Computed values

r2SCAN+rVV10 run on a free-standing (-101) film of 8 cation layers cut from monoclinic (P21/c) Hf0.5Zr0.5O2, Hf and Zr in alternate planes, with 3 HCl taken up on each face per 35 Å² cell (remark: not checked against measurements) finished: mean bond length of OH bound to 3 cations (at the surface) = 2.29 Å, mean Bader charge of OH bound to 3 cations (at the surface) = -0.71 e, mean bond length of H2O bound to 1 cation (at the surface) = 2.19 Å, mean Bader charge of H2O bound to 1 cation (at the surface) = -0.01 e